monoclinic ZrO2 in P21/c, Nb on Zr's site next to Y on Zr's site, charge -1, spin 1/2, about C1 symmetry, nucleus: Zr with 7 O at 2.05 to 2.28 Å, 3.42 Å from the atom with the most spin by DD-PBE0 on HSE06 geometries (remark: hardly checked against measurements for such a metal; the isotropic part lacks core polarization) -> axial hyperfine parameter b of ⁹¹Zr (defined by A∥ = a + 2b) -0.52 MHz